* FeGa (P4/mmm), (1 0 1) surface plane, slab: large: RPBE H adsorption energy (RPBE) -0.17 eV, Cl adsorption energy (RPBE) -0.63 eV, RPBE adsorption energy difference E_ads(H) − E_ads(Cl) 0.46 eV